{"formula": "CuPtF6", "sg": "P-1", "xc": "Boltzmann equation in r2SCAN", "fraction of the phonon thermal conductivity carried by interband tunneling at 300 K (r2SCAN BTE) [%]": 13.28, "mean relative spectral width of the phonon modes at 300 K from Boltzmann transport theory at the r²SCAN level [%]": 3.44}
{"formula": "cadmium beryllium telluride (Cd3BeTe4)", "sg": "No. 215", "xc": "Boltzmann equation in r2SCAN+rVV10", "fraction of the phonon thermal conductivity carried by interband tunneling at 300 K (r2SCAN BTE) [%]": 2.33, "lattice thermal conductivity anisotropy ratio κ_max/κ_min at 300 K (BTE, r2SCAN)": 1.00, "lattice thermal conductivity along the least conductive direction at 300 K (BTE, r2SCAN) [W/(m·K)]": 4.49, "mean relative spectral width of the phonon modes at 300 K from Boltzmann transport theory at the r²SCAN level [%]": 1.24, "Tr(κL)/3 at 300 K from DFT (r2SCAN) and the Boltzmann transport equation [W/(m·K)]": 4.49}
{"formula": "In4SbAs3", "sg": "No. 215", "xc": "Boltzmann equation in r2SCAN+rVV10", "fraction of the phonon thermal conductivity carried by interband tunneling at 300 K (r2SCAN BTE) [%]": 1.04, "mean relative spectral width of the phonon modes at 300 K from Boltzmann transport theory at the r²SCAN level [%]": 1.00}
{"formula": "Ge2Te3", "sg": "No. 162", "xc": "Boltzmann equation in r2SCAN+D4", "fraction of the phonon thermal conductivity carried by interband tunneling at 300 K (r2SCAN BTE) [%]": 6.00, "mean fractional phonon linewidth ⟨Γ/ω⟩ at T = 300 K from vdW-corrected r²SCAN [%]": 2.8}